Compound; Symmetry; Case; Theory; Remark; Result
TiSi2; Fddd, #70; zirconium substitutional on silicon, a shortest, b intermediate, c longest; RPBE + defect scattering theory; not checked against measurements; orientationally averaged specific residual resistivity (dilute limit) 33.4 μΩ cm per at.%
Al0.25Ga0.75N/SiO2 heterostructure formed on the polar surfaces of Al0.25Ga0.75N; -; "N atom (bonded to 1 Si at 1.80 Å, 1 Al at 1.90 Å and 2 Ga at 1.95 to 1.98 Å; 0.7 Å into the Al0.25Ga0.75N from the interface at the N face (000-1) of Al0.25Ga0.75N) in a stack"; r2SCAN ΔSCF on HSE06 geometries; "atoms' shifts narrowly missed their lab check; one small model of the interface"; N 1s XPS peak shift toward higher binding energy from the average position inside the Al0.25Ga0.75N 0.47 eV
Langmuir–Hinshelwood step SiH4* + Cl* → SiH3* + HCl* on the (110) surface of Mo precovered with 8.9 Cl per nm²; -; lateral cell area: 1.12 nm²; RPBE//rev-vdW-DF2; "not checked against measurements; an adsorbed state may be short-lived; it may split as it lands; the layer rearranges into a higher form than its reference, and a lower one may exist"; energy change of the surface reaction, each species adsorbed on its own 0.84 eV
SiCl2CH3* → SiClCH3* + Cl* on Si-terminated TiSi(210) (b < c < a); -; -; r2SCAN+rVV10//rev-vdW-DF2; the same calculation in rev-vdW-DF2 missed its lab check; reaction barrier measured from the adsorbed reactant 0.17 eV
isolated slab with 6 metal-atom layers built from bulk antipolar Pbca Hf0.5Zr0.5O2 in the (100) orientation; -; indexed using lattice parameters 10.0, 5.2 and 5.1 Å, Hf planes alternating with Zr planes, 2 O-to-NH exchange(s) per 27 Å² on each of the two surfaces; one-shot HSE06 on r2SCAN+rVV10 orbitals and geometries; "this method missed its lab check; sensitive to the arrangement of H; the k-mesh can miss a band edge"; ionisation energy I from bulk Ev (mean of top and bottom faces) 7.06 eV
aqueous cleavage of the Si-H bond of Si-H at a corner of a ten-atom cage cut from silicon and capped with H, as on a (111) face (a cluster model of silicon) by F⁻; -; 3 extra explicit H2O, [etchant] = 1 M, associative pathway; ωB97M-V/SMD//B3LYP-D4; "this method missed its lab check; the change with temperature is unreliable"; "Δ‡G at 80 °C (greatest increase from the reactants or any preceding local minimum) 148.5 kJ mol⁻¹; log10 of the per-bond transition state theory rate in s⁻¹ at 80 °C in 1 M etchant -9.1"
Ta(CH3OH)N adsorbed on (10-11)-oriented ε-TaN terminated by nitrogen atoms; -; -; rev-vdW-DF2; -; "Bader charge on the adsorbate (net) -0.41 e; ΔΦ upon adsorption (1 adsorbate per 1.12 nm²) -0.68 eV; largest harmonic frequency of the adsorbed species 3196 cm⁻¹"
anatase TiO2; I41/amd; vacancy of Ti, charge -4, atom: O with 2 Ti at 1.79 to 1.80 Å, 2.3 Å from the defect; r2SCAN ΔSCF; such values missed their lab check; "change in oxygen 1s binding energy from its perfect-crystal value -0.85 eV; initial-state O 1s binding-energy shift with respect to the pristine crystal -0.82 eV; final-state relaxation contribution to the O 1s BE shift from the perfect-lattice value -0.03 eV"
O⁻ + RuI2⁺ ion-pair channel of gas-phase RuOI2 under electron impact; -; -; CCSD(T)//ωB97X-D3(BJ); "not checked against measurements; some of this molecule's thresholds have a large triples correction; a ground state's spin is unsure"; thermochemical threshold Eth(0 K) 12.00 eV
bare RuAl (110) substrate; -; "C atom (in C2H5; bonded to 3 H and C, and to Ru of the surface; one of 2 alike) of reacted GaEt3 (split into C2H5Ga (on Al and Ru) and 2 × C2H5 (on Ru)), 1.00 nm⁻² coverage"; PBEsol ΔSCF on r2SCAN+rVV10 geometries; "its lab check passed, but had no case like this; other products may be lower"; C 1s BE (vs. EF, one-point calibration to experiment) 285.27 eV
F on O's site in amorphous InGaZnO4; -; at an O site originally bonded to Ga at 1.83 Å, Ga at 1.85 Å, Zn at 1.96 Å, Fermi level at the conduction band minimum, against ½F2 and ½O2; HISS; "a learned potential made the glass; not checked against measurements; one site in one model"; formation energy in charge state +1 0.16 eV
polar orthorhombic HfO2; Pca2_1, #29; nitrogen substitutional on oxygen, charge +2, spin 1/2, on the O site with 3 Hf at a mean 2.10 Å, about C1 symmetry, nucleus: O with 1 N at 1.39 Å and 3 Hf at 2.21 to 2.42 Å, 1.39 Å from the atom with the most spin; r2SCAN on HSE06 geometries; "the electron may be partly the host's own; in a test radical the isotropic part was over 25% off the all-electron value"; "¹⁷O hyperfine coupling (Axx + Ayy + Azz)/3 -23.2 MHz; ¹⁷O axial hyperfine parameter b with A∥ = a + 2b -23.5 MHz"
transition state of the gas-phase oxidative addition Cu(hfac) + Si2H6 → Cu(SiH3)2(hfac); -; "singlet path, step 2 of 2; hfac: hexafluoroacetylacetonate"; ωB97X-D3(BJ); -; "breaking Si–Si bond length 2.45 Å; Mayer bond order of the breaking Si–Si bond 0.66; Cu-Si internuclear distance for the bond formed in going from reactants to products 2.33 Å; Mayer bond order (MBO) of the Cu–Si bond created during the reaction 0.51"
O dangling bond (backed by one Si) with added H near the interface of SiO2 on Si(111); -; a-SiO2 side of interface 1, d = 4.2 Å; HISS; "one site in one model; the defect moves or rebonds away from this site; a lower structure may be missing; the same calculation in HSE06 missed its lab check"; reaction energy ΔE for passivation with a reservoir of H2 molecules (Fermi level in the middle of the silicon band gap, negative when exothermic) -0.82 eV
reaction CoOF2(g) → CoOF(g) + F(g); -; -; PBE0-D3(BJ)//ωB97X-D3(BJ); not checked against measurements; bond dissociation energy at 0 K 2.59 eV
bare TiN (100) substrate; -; "F atom (in C4F5; bonded to C; one of 4 alike) of reacted hexafluorobutadiene (split into C4F5 (on Ti) and F (on Ti)), 0.86 nm⁻² coverage"; r2SCAN ΔSCF on r2SCAN+rVV10 geometries; "its lab check passed, but had no case like this; other products may be lower; the hole is probably overscreened in this small cell; a charge-transfer final state, so the main line may lie higher"; F 1s BE (vs. EF, one-point calibration to experiment) 688.69 eV